First-principles data

AlRh₃ [P6₃/mmc] was studied in GGA-PBEsol, where its density of states within about 0.2 eV of the Fermi level equals 0.775 states/eV per atom. Within BEEF-vdW, NbSe₄W [Cm] is found to have a density of states within about 0.2 eV of the Fermi level of 0.458 states/eV per atom.